We ran PBE on NiGa₂Se₄ (I4̄2m) and found that its lattice constant a is 5.454 Å, its lattice constant c is 11.47 Å, its density is 5.005 g/cm³, its mean distance to the nearest neighbour is 2.400 Å and its shortest distance between two atoms is 2.374 Å.

When the (110) surface of zinc-blende gallium monophosphide (11.7 Å film) is calculated with WC, the ionization energy is 5.34 eV. In the lab, it shows an ionisation energy of 5.98 eV (single crystal, (110) face, 1x1 surface).

We ran r2SCAN+SOC on PtAgCu₃ (R3m) and found that its density of states within about 0.4 eV of the Fermi level is 0.347 states/eV per atom.

We ran CHGNet 0.3.0 (machine-learned potential) on ordered InAs₀.₅Sb₀.₅ (P3m1) and found that its volume is 32.7 Å³ per atom.

When MnBiSbTe₄ (R3m) is calculated with SCAN, the magnetic moment is 0.71 μB per atom.

We ran PET-OMat-S (machine-learned potential) on CdMn₃Te₄ (P3̄m1) (remark: not the ground state) and found that its volume is 24.8 Å³ per atom.

When the (110) surface of zinc-blende cadmium(II) selenide (11.0 Å film) is calculated with r2SCAN+D4 (remark: doubtful: it includes the strain energy of another functional's geometry), the surface energy is 0.44 J/m².

When the (112̄0) surface of ordered Ge₀.₂₅Si₀.₇₅ (R3m) (7.8 Å film, hydrogen-capped) is calculated with HSE06@PBE, the ionization energy is 5.01 eV.

We ran r2SCAN on the (112̄0) surface of ordered Sc₀.₅Al₀.₅N (R3m) (6.6 Å film) and found that its ionization energy is 4.42 eV.

We ran r2SCAN+D3(BJ) on HfZrSn₂S₄Se₄ (C2/m) and found that its lattice constant a is 12.18 Å, its lattice constant b is 7.432 Å, its lattice constant c is 8.758 Å and its β of the conventional cell is 132.4 °.

When Mg₂Y₄GeSb₃ (Amm2) is calculated with r2SCAN+rVV10 (remark: doubtful: it includes the strain energy of another functional's geometry), the energy of mixing from MgY2Ge2 and MgY2Sb2 in the P4/mbm structure is 42.62 meV/atom.

When a sheet of tetradymite-type Sb2SeTe2 (R-3m) (2 layers) is calculated with PBE+D3, the ionization energy is 4.72 eV.

We ran r2SCAN on Sc_Zr (6-fold site) in Zr₂Mo₂C₃Si (P6₃mc) (25% Sc) and found that its density of states within about 0.4 eV of the Fermi level is 0.377 states/eV per atom.

We ran PBE on the (010) surface of KSb₂ (C2/m) (6.3 Å film) and found that its ionization energy is 2.50 eV.

We ran LDA on MgZn₃Ge₂Si₂N₈ (P1) and found that its volume is 10.6 Å³ per atom.

We ran PBE on N_C× in Zr₄CN (Cmmm) (24-atom cell, from the pure elements) (remark: doubtful: it includes the strain energy of another functional's geometry) and found that its formation energy is -2.28 eV.

When the (100) surface of OsS2 (Pnnm) (13.5 Å film) is calculated with LDA, the calculated band gap is 0.00 eV. Experiment gives bulk OsS2 (Pa-3) an optical gap of 2.0 eV (298 K).

When V_W× in Ti₃W₃Sb₂ (R32) (32-atom cell) is calculated with PBEsol, the mean outward shift of the defect site's first shell of neighbours is 0.009 Å and the largest shift of a host atom is 0.097 Å.

We ran BLYP on ordered TiSi₀.₅Ge₀.₅ (P2/m) (remark: doubtful: it includes the strain energy of another functional's geometry) and found that its formation energy is -0.28 eV per atom.

When a neutral H interstitial in CdMgSSe (R3m) (28-atom cell) is calculated with r2SCANh, the calculated widest gap near the Fermi level is 2.306 eV, the calculated gap between filled and empty levels is 0.364 eV, the net spin moment of the cell is 1 μB and the largest spin moment on one atom is 0.095 μB.

When a neutral Nb vacancy (site 1 of 2) in Nb2WMoSe8 (Pmm2) (24-atom cell, from the pure elements) is calculated with rev-vdW-DF2, the formation energy is 4.85 eV.

When ordered YbSe₀.₇₅S₀.₂₅ (Pm3̄m) is calculated with r2SCAN, the formation energy is -2.30 eV per atom.

When the (110) surface of fcc copper (7.6 Å film) is calculated with AM05 (remark: doubtful), the density of states within about 0.2 eV of the Fermi level is 0.409 states/eV per atom.

We ran PBE+D3(BJ) on I_Se (site 1 of 3) in InGa₃Se₃S (P3m1) (1 in 12) (remark: doubtful: the moment doesn't fit the electron count, so bands are partly filled on this k-mesh) and found that its calculated widest gap near the Fermi level is 0.333 eV and its calculated gap between filled and empty levels is 0.000 eV.

When the (110) surface of ordered Ta₀.₂₅Nb₀.₇₅ (Fm3̄m) (7.0 Å film) is calculated with PBE, the mean distance to the nearest neighbour is 2.811 Å, the distance between the film's outermost nuclei is 4.588 Å and the shortest distance between two atoms is 2.792 Å.

When HfTaZr2Ti4Si8 (Cm) is calculated with WC, the density of states within about 0.4 eV of the Fermi level is 0.373 states/eV per atom.

We ran PBEsol on the (100) surface of Ag₂PdSn (Pmn2₁) (9.4 Å film) and found that its calculated band gap is 0.00 eV.

We ran PBEsol on Sn_Sc in ScTlS₂ (P6₃/mmc) (12.5% Sn) (remark: doubtful: the moment doesn't fit the electron count, so bands are partly filled on this k-mesh) and found that its net spin moment of the cell is 0.598 μB and its largest spin moment on one atom is 0.147 μB.

We ran HSE06@PBE on CdBiO₂Cl (P2₁/m) and found that its calculated band gap is 4.00 eV.

When V_Li× in dilithium sulfide (Immm) (under +3.6% of biaxial strain in the (110) plane, 24-atom cell, Li-rich) is calculated with r2SCAN+rVV10 (remark: doubtful: it includes the strain energy of another functional's geometry), the formation energy is 3.78 eV.

When Sc₂GaBAl₄N₈ (I4̄m2) is calculated with LDA (remark: doubtful), the hole mass (harmonic mean over directions) is 2.473 m_e.

We ran PBE on V_N× in gallium mononitride (P6₃mc) (under +3.6% of biaxial strain in the (0001) plane, 36-atom cell, N-rich) and found that its formation energy is 3.39 eV.